First-principles data

With WC, we obtain for Bi-I (remark: doubtful) an average DOS within approximately ±0.2 eV of the Fermi level of 0.064 states/eV per atom.
Calculations on tetragonal perovskite NaTaO3 with GGA-PBEsol yield a conduction-band effective mass of 0.41 m_0.
Calculations on the barium manganese oxide Ba3Mn2O7 (space group I4/mmm) with PBE+U yield a length of lattice vector a of 4.038 Å and a c-axis lattice parameter of 21.13 Å.
Calculations on the strontium gallium aluminum silicide SrGaAl2Si (space group P-3m1) with r²SCAN yield a length of lattice vector a of 4.167 Å, a c-axis lattice parameter of 15.45 Å, a mass density of 3.422 g/cm^3, a mean distance to the closest neighbouring atom of 2.688 Å, a smallest first-neighbour distance of aluminum of 2.550 Å and a first-shell Al bond distance (max.) of 2.952 Å.
Calculations on the niobium nickel silicide NbNiSi (space group F-43m) with LDA yield a wavenumber of the lowest-lying optical phonon at the Brillouin zone centre (negative if imaginary) of 271.7 cm^-1.
Calculations on Ca4P2O (space group I4/mmm) (+2.25% isotropic strain within the (110) plane) with LDA (remark: without LO-TO splitting) yield a highest phonon wavenumber at q = 0 (without LO–TO splitting) of 474 cm^-1.
Calculations on MgCdF4 (space group Cmmm) with GGA-PBE yield a ΔEf of -2.83 eV atom⁻¹.
Calculations on N-phase NaNbO3 (uniaxially strained by -1.5% along [0001]) with GGA-PBE (remark: doubtful) yield a conduction-band effective mass of 0.97 m_0.
With LDA, we obtain for MgSnN2 (space group P3m1) (at 20 GPa) a mean atomic volume of 12.1 Å³/atom.
With PET-MAD-S 1.6 (machine-learned potential), we obtain for Sc7InN8 (space group Cmmm) a bulk modulus of 194 GPa.
Calculations on the tantalum iron boride TaFeB3 (space group Cmcm) with GGA-PBE yield a ΔEf of -0.57 eV atom⁻¹.
With PBE+D3(BJ), we obtain for the tantalum sulfide TaS2 (space group C2/m) an average distance from the S site to its 3 nearest neighbors of 2.466 Å.
With TPSS, we obtain for β-LiAl (space group Fd-3m) (remark: doubtful: the pseudopotential, basis or grid may have caused an error) a wavenumber of the lowest-lying optical phonon at the Brillouin zone centre (negative if imaginary) of -253.3 cm^-1.
With SCAN, we obtain for ZrSiC2 (space group P63mc) an orientationally averaged effective hole mass (harmonic average) of 0.733 m_0.
With GGA-PBE, we obtain for the gallium aluminum sulfide GaAlS3 (space group Cm) a conduction-band effective mass of 0.19 m_0.
With GGA-PBE, we obtain for ZrGe2N4 (space group R3m) (+3% uniaxial strain along [0001]) a conduction-band effective mass of 0.13 m_0.
Calculations on a two-dimensional structure of BiSb3Se2Te4 (uniaxially strained in-plane by +1.6%, normal to a shortest lattice vector, remaining dimensions unchanged) with GGA-PBE yield a strain energy of 1.628 meV atom⁻¹ and a 2D uniaxial stress σ (positive in tension) of 1.012 N/m.
With PET-OMat-S (machine-learned potential), we obtain for MnFeAl2 (space group P4/mmm) an elastic stiffness coefficient c44 of 128.0 GPa, a Poisson's ratio (Voigt–Reuss–Hill average) of 0.358, a polycrystalline longitudinal sound velocity of 5.997 km/s, a transverse sound velocity vt of the polycrystalline aggregate of 2.818 km/s and an elastic Debye temperature θD of 409.3 K.
Calculations on Mn2IrCu (space group Pmmm) with PET-OMat-S (machine-learned potential) yield a G_VRH of 91.34 GPa and a modulus of elasticity (Hill average) of 233.1 GPa.
Calculations on Sc3PO7 (space group R3m) with GGA-PBEsol (remark: doubtful) yield a conduction-band effective mass of 5.66 m_0.
With GGA-PBEsol, we obtain for SiC7 (space group P-43m) (+0.8% biaxial strain in the (001) plane) a calculated minimum direct band gap of 2.544 eV.
Calculations on Zr6CN3 (space group R3) with r²SCAN yield an average DOS within approximately ±0.2 eV of the Fermi level of 0.594 states/eV per atom.
Calculations on La2Si2O7 (space group Fd-3m) with HSE yield a calculated energy band gap of 5.48 eV.
Experiment gives CoFe3 (phase not stated) a saturation moment per atom of 2.5 μB (approximate peak value of Fe-Co alloys near this composition). Calculations on CoFe3 intermetallic (space group P4/mmm) with GGA-PBEsol yield a magnetization M of 2.27 μB/atom.